VMo₂TaS₈ (Pmm2), bismuth incorporated on the molybdenum sublattice (Bi_Mo) (site 2 of 2), 1/4 substitution; rVV10; density of states N(E) averaged over approximately E_F ± 0.4 eV: 0.481 states/eV per atom
Cu₃AgHf₂P₄ (Cm); DFT-HSE06; density of states N(E) averaged over approximately E_F ± 0.4 eV: 0.082 states/eV per atom
W₂B₃ (Imm2); vdW-DF2; density of states N(E) averaged over approximately E_F ± 0.4 eV: 0.274 states/eV per atom
Ti₂AgAl₃ (P3m1), neutral antisite titanium on the silver sublattice (Ti_Ag), simulation box of 24 atoms; LDA (VWN); density of states N(E) averaged over approximately E_F ± 0.4 eV: 0.815 states/eV per atom